Task: estimate the GGA-PBEsol result for La3LuBiSb3 (Amm2) ((001) biaxial strain, ε = -0.75%).
Answer: volume per atom 32.0 Å³ per atom